DFT results

Q: What does RPBE//rev-vdW-DF2 give for the surface reaction CH3NC(CH2)NCH3_ads → CH3NC(CH2)NCH2_ads + H_ads on single-crystal Ru(10-11) (remark: not checked against measurements)?
A: The ΔE_r (each adsorbed species calculated separately) is -0.12 eV.

Task: estimate the r²SCAN+rVV10 result for the reaction Ru(C6H6)(chd) → Ru(chd)* + C6H6* (Ru(C6H6)(chd) = (benzene)(1,3-cyclohexadiene)ruthenium) at a full inhibitor layer of acetic acid (bound by AcOH → C2H3O2* + ½ H2; 5.6 per nm²), less one molecule per cell, on clean TiN(100) (lateral cell area: 1.78 nm²) (remark: not checked against measurements; its electronic state is in doubt).
Answer: energy change of reaction from isolated reactants to adsorbed products -0.88 eV

Q: What does optB88-vdW//rev-vdW-DF2 give for the dissociation of adsorbed Al(CH3CH(CH2)CH3)F into adsorbed Al(CH3CH(CH2)CH3) and adsorbed F on the Al-terminated Al3Ti(110) surface (remark: this method puts whole depositions too far uphill)?
A: The ΔE_r (each adsorbed species calculated separately) is 0.45 eV.

Q: What does optB88-vdW//rev-vdW-DF2 give for Mo(CO)6* → Mo(CO)5* + CO* on the Si-terminated (10-11) surface of hexagonal MoSi2 (remark: this method puts whole depositions too far uphill; the surface itself rearranges)?
A: The ΔE_r (each adsorbed species calculated separately) is -1.41 eV.

Q: What does optB88-vdW//rev-vdW-DF2 give for the reaction AlCl2* → AlCl* + Cl* on Al/Rh-terminated RhAl(110) (remark: this method puts whole depositions too far uphill)?
A: The ΔE_r (each adsorbed species calculated separately) is -0.02 eV.

Task: estimate the rev-vdW-DF2 result for the elementary step *NH3 + *Cl → *NH2 + *HCl on the Si-terminated (011) surface of IrSi (b < a < c setting) (remark: not checked against measurements).
Answer: ΔE_r (each adsorbed species calculated separately) 1.37 eV

Task: estimate the optB88-vdW//rev-vdW-DF2 result for splitting of chemisorbed N(CH3)2 into adsorbed CH3NCH2 and a hydrogen adatom on Si-terminated WSi2(112) with the tetragonal structure (remark: not checked against measurements; the surface itself rearranges).
Answer: ΔE_r (each adsorbed species calculated separately) 0.20 eV

Task: estimate the r²SCAN on r²SCAN+rVV10 geometries result for the reaction Si-H + HF → Si-F + H2 of one molecule with one Si-H bond in hydrogenated amorphous silicon carbide (a-SiC:H, 42 at.% H, Si40C44H60 cell) (for a single site chosen for its low-energy product, bond length 1.5 Å, the Si under attack bound to 1 H and 3 C and the departing H to 1 Si) (remark: the same calculation in r2SCAN+rVV10 missed its lab check on reaction energies; the glass is a bond-switching model).
Answer: overall reaction energy from the separated molecule and glass to the reacted glass and gaseous by-product (negative if exothermic) -1.52 eV

Q: What does r²SCAN+rVV10//rev-vdW-DF2 give for Si3H8(ads) → SiH3SiH2(ads) + SiH3(ads) on mixed-terminated (Ni/Si) NiSi(111) (remark: not checked against measurements)?
A: The ΔE_r (each adsorbed species calculated separately) is -1.60 eV.

Task: estimate the r²SCAN+rVV10 result for the reaction NH3(g) → NH2* + H* (dissociative adsorption) at neighbouring atoms of two dimers in one row (bare Ge and bare Ge) on bare Si(001)-2×1 surface (2.36 nm² slab cell) (remark: not checked against measurements; a state with two lone dangling bonds may have a lower, spin-polarized form).
Answer: ΔE_rxn from the separated reactants to the product -0.98 eV

Q: What does optB88-vdW//r²SCAN+rVV10 give for the reaction MoCl5 → MoCl4* + Cl* at a full inhibitor layer of butanethiol (bound by BuSH → C4H9S* + H*; 0.8 per nm²) on pristine amorphous HfO2 (lateral cell area: 1.19 nm²) (remark: not checked against measurements; one patch of a glass that a learned potential made)?
A: The energy change of reaction from isolated reactants to adsorbed products is -2.82 eV.

Q: What does optB88-vdW//r²SCAN+rVV10 give for the reaction MoCl5 → MoCl4* + Cl* at a full inhibitor layer of aniline (bound by aniline + OH* → C6H6N* + H2O; 3.9 per nm²), less one molecule per cell, on a-Ta2O5 with an OH site density of 4.7 sites/nm² (lateral cell area: 1.27 nm²) (remark: not checked against measurements; a product has no bond to the surface, and might desorb; one patch of a glass that a learned potential made; the slab has a lower form)?
A: The energy change of reaction from isolated reactants to adsorbed products is -0.96 eV.